{"formula": "HfZrSSe3", "sg": "Pm", "xc": "SevenNet-l3i5+D3(BJ) (machine-learned potential)", "remark": "without LO-TO splitting", "top optical phonon [cm⁻¹]": 318}